With r²SCAN+rVV10, we obtain for a neutral S atom on C's site in H-terminated 4H-SiC(000-1) (slab area 0.98 nm² per cell) (remark: the dopant has lost some of that site's bonds) a Hirshfeld charge of the S atom (in the top atomic layer) of -0.12 e.